Computed values

With HSE06 hybrid DFT, we obtain for tetragonal Be₆SiC₄ [P4̄m2, #115] a calculated energy gap of 1.4 eV. Calculations on Cu5Si2 [P-42c] with r2SCAN meta-GGA yield an average volume per atom of 12 Å³/atom. Calculations on monoclinic CuMoO₃ (copper molybdenum oxide) [C2/c, #15] with r2SCAN meta-GGA yield a magnetic moment of 0.0 Bohr magnetons per atom. Calculations on tetragonal Al₉P (aluminum phosphide) [P4/m, #83] with r2SCAN meta-GGA yield an enthalpy of formation of 0.1 eV atom⁻¹. With r2SCAN meta-GGA, we obtain for monoclinic Ti₄B₂N [C2/m, #12] a shear elastic modulus of 162 GPa and an E of 383 GPa. With r2SCAN+rVV10, we obtain for orthorhombic BiIr₂O₇ (bismuth iridium oxide) [Aea2, #41] (remark: the magnetic order is undecided) a magnetic moment of 0.0 Bohr magnetons per atom. With r2SCAN+rVV10, we obtain for monoclinic VSe₅ (vanadium selenide) [C2, #5] a shear elastic modulus of 8 GPa and an E of 22 GPa. With r2SCAN+U, we obtain for monoclinic CoIBr [Cc, #9] a bulk modulus B0 of 8 GPa.